Calculations on Li2V2SeS3 in P3m1, no. 156 with r2SCAN shifted to the HSE06 gap yield a refractive index for 589 nm light polarised normal to the c axis of 3.90 and a refractive index nc at 589 nm of 2.99.
With r2SCAN+U shifted to the HSE06 gap, we obtain for NiMoF6 in R-3 a refractive index for 589 nm light polarised normal to the c axis of 1.68 and a refractive index nc at 589 nm of 1.71.